Computed values

- HfTiCN (C2/m), 1 + 1 superlattice: r2SCAN+rVV10 (remark: doubtful: it includes the strain energy of another functional's geometry) energy of formation -1.61 eV/atom
- InGaS₂, nanosheet, bilayer, one layer rotated by 180°, S directly above Ga: HSE06@PBE computed band gap 2.24 eV
- Co₂Ni₂CuPd (P3m1), 2/2 SL: PET-OMat-S (machine-learned potential) energy of formation 0.08 eV/atom
- FeCo2CSn (P4/mmm): PBE lattice constant a 3.839 Å, lattice constant c 3.877 Å, density 8.848 g/cm³, mean distance to the nearest neighbour 2.082 Å, mean distance from C to its 6 nearest neighbours 1.926 Å
- cadmium diiodide (CdI₂), nanosheet, bilayer, parallel stacking, I over Cd: PBE ionization energy 6.25 eV
- VSSe, nanosheet, bilayer, parallel stacking, Se over V: PBE+D3(BJ) net moment 0.18 μB/atom
- NbMoCSi (P3m1): LDA computed band gap 0.00 eV
- Co₆NiPd (Pmm2), 1/1 SL: PBEsol net moment 1.37 μB/atom
- ZrHfO₄ (Cmmm): PBE volume 12.9 Å³/atom
- PtSeTe, nanosheet, 2L, parallel orientation, Te eclipsing Te: PBE+D3(BJ) density of states within about 0.2 eV of the Fermi level 0.224 states/eV per atom, binding energy of the two layers 0.706 J/m²
- WMoS₄ (P6̄m2): r2SCAN+rVV10 elastic constant C44 15.78 GPa, Poisson's ratio (Hill average) 0.216
- MnFeCo2Pd2Ni2 (Pmmm), 2 + 2 superlattice: PBEsol energy of formation 0.00 eV/atom